{"formula": "CaCu6Si2", "sg": "P4/mmm", "xc": "r²SCAN", "calculated band gap [eV]": 0.00}
{"formula": "F2Mg", "sg": "Imma, No. 74", "xc": "HSE", "calculated band gap [eV]": 8.60, "measured": "F2Mg (P42/mnm): optical gap 11.8 eV (single crystal)"}
{"formula": "BrDyH2", "sg": "R-3m, No. 166", "xc": "HSE", "remark": "4f levels left out", "calculated band gap [eV]": 2.39}
{"formula": "Na3Tl3SnO8", "sg": "R-3m", "xc": "r²SCAN", "calculated band gap [eV]": 1.31}
{"formula": "C2H8Mn2N2Se2", "sg": "Pbca, No. 61", "xc": "r2SCAN+rVV10", "calculated band gap [eV]": 2.65}
{"formula": "C11H15AgCl2N2O6S", "sg": "P21", "xc": "r2SCAN+rVV10", "calculated band gap [eV]": 2.94}
{"formula": "Cs2Cu3F8", "sg": "C2/m, No. 12", "xc": "HSE", "calculated band gap [eV]": 4.49}
{"formula": "Mg3Pd4In4", "sg": "Immm", "xc": "r²SCAN", "calculated band gap [eV]": 0.00}
{"formula": "F2MoO2", "sg": "Cmcm, No. 63", "xc": "HSE", "calculated band gap [eV]": 4.36}
{"formula": "Cu2F4Rb", "sg": "I4_1/a, No. 88", "xc": "HSE", "calculated band gap [eV]": 0.00}
{"formula": "Ac2Cs3PaTe6", "sg": "C2/m, No. 12", "xc": "r2SCAN+rVV10", "calculated band gap [eV]": 0.00}
{"formula": "Au3BaSi", "sg": "P4/nmm, No. 129", "xc": "r²SCAN", "calculated band gap [eV]": 0.00}
{"formula": "Ga2Se5Sn2", "sg": "Pna2_1, No. 33", "xc": "HSE", "calculated band gap [eV]": 1.85}
{"formula": "ordered Sr0.5Ca0.5SO4", "sg": "P-3m1, No. 164", "xc": "HSE", "calculated band gap [eV]": 7.15}
{"formula": "beta-BrNZr", "xc": "HSE", "calculated band gap [eV]": 2.36}
{"formula": "Br2CoFRb", "sg": "P2_1/m, No. 11", "xc": "r2SCAN+U+rVV10", "calculated band gap [eV]": 3.11}
{"formula": "Ba4Ir3O12Sr", "sg": "C2/m, No. 12", "xc": "HSE", "calculated band gap [eV]": 0.58}
{"formula": "Al2EuLaO6", "sg": "Imm2, No. 44", "xc": "HSE", "calculated band gap [eV]": 2.26}
{"formula": "ordered Mg0.5Zn0.5S", "sg": "Pmn2_1, No. 31", "xc": "HSE", "calculated band gap [eV]": 3.90}
{"formula": "K3Np2PuSe6", "sg": "C2/m, No. 12", "xc": "HSE", "calculated band gap [eV]": 1.68}
{"formula": "BH2KMnO9P2", "sg": "P2_1/c, No. 14", "xc": "r2SCAN+U", "calculated band gap [eV]": 4.63}
{"formula": "Rb3Ce3CdS8", "sg": "R-3m", "xc": "r2SCAN+rVV10", "calculated band gap [eV]": 0.00}
{"formula": "Cd2Rb2Se2Te", "sg": "C2/m, No. 12", "xc": "r2SCAN+rVV10", "calculated band gap [eV]": 0.67}
{"formula": "C14H24Si2", "sg": "C2/m, No. 12", "xc": "HSE", "calculated band gap [eV]": 5.63}
{"formula": "K3O6Pm2Pr", "sg": "C2/m, No. 12", "xc": "HSE", "remark": "4f levels left out", "calculated band gap [eV]": 5.16}
{"formula": "Nb5Ta2Ti4", "sg": "P-1, No. 2", "xc": "r²SCAN", "calculated band gap [eV]": 0.00}
{"formula": "CaLaSr14", "sg": "P4/mmm, No. 123", "xc": "r²SCAN", "calculated band gap [eV]": 0.00}
{"formula": "Ag2O4SiZn", "sg": "I-4, No. 82", "xc": "HSE", "calculated band gap [eV]": 2.10}
{"formula": "Br6NpSc", "sg": "C2/m, No. 12", "xc": "HSE", "calculated band gap [eV]": 2.74}
{"formula": "Ge2LiMoO6", "sg": "C2/c, No. 15", "xc": "HSE", "calculated band gap [eV]": 2.81}
{"formula": "NaTl2CeI6", "sg": "R3", "xc": "HSE", "calculated band gap [eV]": 3.88}
{"formula": "InCrS2", "sg": "Cm", "xc": "r²SCAN", "calculated band gap [eV]": 1.00}